orthorhombic ordered Cs0.5Rb1.5Se (Pmc2_1)
functional: r2SCAN+rVV10
gravimetric heat capacity at constant volume (298 K): 0.270 J/g·K

Ba2CaCu2HgO6 (Hg1212)
functional: r2SCAN
gravimetric heat capacity at constant volume (298 K): 0.347 J/g·K

Ag3VTe4 (P-43m)
functional: r2SCAN+rVV10
gravimetric heat capacity at constant volume (298 K): 0.217 J/g·K

orthorhombic Cs2CoSiO4 (Cmc2_1)
functional: r2SCAN+U
gravimetric heat capacity at constant volume (298 K): 0.372 J/g·K

KLiSO4 (P63)
functional: r2SCAN
gravimetric heat capacity at constant volume (298 K): 0.833 J/g·K

orthorhombic ScSbO4 (Cmmm)
functional: r2SCAN
gravimetric heat capacity at constant volume (298 K): 0.474 J/g·K

orthorhombic Mg2ZnO3 (Cmc2_1)
functional: r2SCAN
gravimetric heat capacity at constant volume (298 K): 0.690 J/g·K

orthorhombic AlSbO4 (Cmmm)
functional: r2SCAN
gravimetric heat capacity at constant volume (298 K): 0.476 J/g·K

tetragonal TaCl4F (I-4)
functional: r2SCAN+rVV10
gravimetric heat capacity at constant volume (298 K): 0.393 J/g·K

orthorhombic Sc2Se3 (Immm)
functional: r2SCAN
gravimetric heat capacity at constant volume (298 K): 0.360 J/g·K

tetragonal Cu2CdSiSe4 (I-42m)
functional: r2SCAN
gravimetric heat capacity at constant volume (298 K): 0.320 J/g·K

tetragonal SrGaAlS4 (P4/nbm)
functional: r2SCAN
gravimetric heat capacity at constant volume (298 K): 0.493 J/g·K

quadruple perovskite YCu3Fe4O12 (Im-3)
functional: r2SCAN+U
gravimetric heat capacity at constant volume (298 K): 0.547 J/g·K

orthorhombic BaLaON (Pca2_1)
functional: r2SCAN
gravimetric heat capacity at constant volume (298 K): 0.293 J/g·K

orthorhombic KBi2CuS4 (Cmc2_1)
functional: r2SCAN
gravimetric heat capacity at constant volume (298 K): 0.293 J/g·K

BaSrSiO4 (P212121)
functional: r2SCAN
gravimetric heat capacity at constant volume (298 K): 0.417 J/g·K

CaSbF5 (P21/c)
functional: r2SCAN
gravimetric heat capacity at constant volume (298 K): 0.594 J/g·K

Pr(SO4)Cl (P21/c)
functional: r2SCAN
gravimetric heat capacity at constant volume (298 K): 0.452 J/g·K

orthorhombic Ga2Te3 (Imm2)
functional: r2SCAN+rVV10
gravimetric heat capacity at constant volume (298 K): 0.230 J/g·K

monoclinic Ba2SiS4 (P2_1/m)
functional: r2SCAN+rVV10
gravimetric heat capacity at constant volume (298 K): 0.361 J/g·K

rhombohedral C3H9AlO9 (R-3)
functional: r2SCAN+rVV10
gravimetric heat capacity at constant volume (298 K): 1.15 J/g·K

rhombohedral NiAuF6 (R-3)
functional: r2SCAN+U
gravimetric heat capacity at constant volume (298 K): 0.454 J/g·K

CdIn4P4Se (R3m)
functional: r2SCAN+rVV10
gravimetric heat capacity at constant volume (298 K): 0.295 J/g·K

monoclinic Ba3PtAl10O20 (C2/m)
functional: r2SCAN
gravimetric heat capacity at constant volume (298 K): 0.486 J/g·K